Calculated properties

CoTiO₃ [#148]; revPBE+D3 (remark: D3 may have made this false); calculated band gap: 0.4 eV [experiment: band gap = 2.28 eV]